| Formula | Symmetry | System | Method | Average DOS within approximately ±0.2 eV of the Fermi level [states/eV per atom] |
|---|---|---|---|---|
| Bi₄Ga₄CdCu | C222 | at p = 4.5 GPa | r2SCAN meta-GGA | 0.390 |